First-principles data

compound, system, method, remark, segregation energy from a substitutional site in bulk CuAl2 (negative if bound) [eV]
Mn replacing Al at the (112)[1-10] STGB in θ-CuAl2, "substituting on the most open Al site, one solute atom per 0.83 nm²", r2SCAN, not checked against measurements, -0.15